crystal  symmetry  case  method  result
orthorhombic Ti2NbCo8Al  Fmmm, no. 69  (001) plane strained biaxially by +2%  r²SCAN  maximum first-shell Nb–neighbour separation r_max 2.746 Å; out-of-plane strain ε⊥ for the (001) orientation -1.951 %
triclinic Nb2MoWS6Se2  P1, no. 1  (001) plane strained biaxially by -2%  r2SCAN+D3(BJ)  maximum first-shell Nb–neighbour separation r_max 2.600 Å; out-of-plane strain ε⊥ for the (001) orientation 0.606 %
monoclinic Nb3TaVN5  Cm, no. 8  (001) plane strained biaxially by +1%  r²SCAN  maximum first-shell Nb–neighbour separation r_max 2.244 Å; out-of-plane strain ε⊥ for the (001) orientation -0.576 %
Ta8Nb2Pd  C2/m  -0.8% uniaxial strain along [010]  r²SCAN  maximum first-shell Nb–neighbour separation r_max 2.847 Å; average lateral strain 0.290 %
orthorhombic Nb3W6Ta2Mo  Immm, no. 71  at 3 gigapascals  r²SCAN  maximum first-shell Nb–neighbour separation r_max 3.226 Å; ΔV/V -1.124 %
NbOBrI2  C2/m  at 1 GPa  HSE06+D3  maximum first-shell Nb–neighbour separation r_max 1.914 Å; ΔV/V -7.158 %
Nb3Ru  Cmcm  +3% biaxial strain in the (001) plane  r²SCAN  maximum first-shell Nb–neighbour separation r_max 2.884 Å; out-of-plane strain ε⊥ for the (001) orientation -3.008 %
monoclinic Ta2Nb4As3Bi3  Cm, no. 8  (100) plane strained biaxially by +1.5%  r²SCAN  maximum first-shell Nb–neighbour separation r_max 2.889 Å; out-of-plane strain ε⊥ for the (100) orientation -1.502 %